Computed values

Within r²SCAN, Mg2YSi2 (space group P4/mmm) (-1.6% biaxial strain in the (001) plane) is found to have a volume of 20 Å³/atom.
Within GFN1-xTB (tight binding), Cu3AgCl4 (space group I-42m) (-1.6% biaxial strain in the (001) plane) is found to have a volume of 22 Å³/atom.